Relaxed structures from a DFT study of the aqueous cleavage of the Ge-Si bond of GeH2(SiH3)-SiH3 (a cluster model of SiGe) by HF; 4 further explicit waters

They can include metastable forms and fragments. Learned potentials proposed many of the starting structures.

The reactants' complex (1 F, 1 Ge, 17 H, 4 O and 2 Si atoms, singlet), relaxed in B3LYP-D4 in a continuum of water:
25
pbc="F F F"
Si 1.049 2.515 -1.399
Ge -0.441 0.676 -1.733
Si 0.712 -1.219 -2.624
F -2.09 0.822 2.519
O -2.542 -1.603 1.324
O -0.003 -2.524 0.852
O 0.137 1.601 2.076
O 1.655 -0.428 1.314
H 1.573 2.974 -2.713
H 0.362 3.658 -0.744
H 2.203 2.105 -0.558
H -1.138 0.303 -0.412
H -1.544 1.102 -2.731
H -0.177 -2.408 -2.7
H 1.198 -0.909 -3.995
H 1.887 -1.556 -1.78
H 1.07 -1.208 1.124
H -0.93 -2.22 1.023
H -2.972 -1.426 0.473
H -2.42 -0.718 1.729
H 0.143 -3.252 1.476
H 0.547 1.962 2.878
H -1.128 1.155 2.34
H 0.727 0.844 1.778
H 2.12 -0.246 0.483

The products' complex (1 F, 1 Ge, 17 H, 4 O and 2 Si atoms, singlet), relaxed in B3LYP-D4 in a continuum of water:
25
pbc="F F F"
Si 1.506 -0.017 0.561
Ge -0.858 -0.026 0.905
Si 0.265 -4.066 0.643
F -1.333 -1.485 -0.209
O -0.088 2.215 -2.179
O -0.273 1.945 2.244
O -0.182 3.666 0.164
O -0.612 -0.473 -2.631
H 1.879 -1.008 -0.477
H 2.176 -0.37 1.838
H 1.952 1.331 0.135
H -1.403 -0.582 2.226
H -1.768 0.991 0.21
H 0.611 -3.74 -0.76
H -1.182 -4.363 0.765
H 1.035 -5.268 1.058
H -0.898 -0.95 -1.821
H -0.288 1.254 -2.296
H -0.602 2.661 -2.868
H 0.205 -0.918 -2.904
H 0.633 -2.943 1.538
H -0.243 2.656 1.549
H -0.151 3.114 -0.657
H 0.629 4.196 0.141
H -1.011 2.182 2.827
